Simulation summary

When a 4-atom titanium cluster on the bare (110) surface of rutile TiO2 (lowest form found, unreacted with the surface) is calculated with HSE06+D3(BJ)//r2SCAN+rVV10 (remark: the same calculation in r2SCAN+rVV10 missed its lab check; a larger cell may hold a lower, longer shape; rests on an intact structure that is metastable against reacting with the surface; the program warned about an electronic state; its magnetic state differs between methods; depends on the slab's thickness), the binding energy per atom relative to free atoms (positive = bound) is 4.60 eV and the dissociation energy into adsorbed 2-atom and 2-atom clusters is -0.05 eV.

When the GaN(10-10)-supported Nb_6 cluster (bare support) (lowest form found, unreacted with the surface) is calculated with GGA-PBEsol (remark: the same calculation in r2SCAN+rVV10 missed its lab check; a larger cell may hold a lower, longer shape; rests on an intact structure that is metastable against reacting with the surface; the program warned about an electronic state; the flat form isn't level), the binding energy per atom relative to free atoms (positive = bound) is 6.17 eV.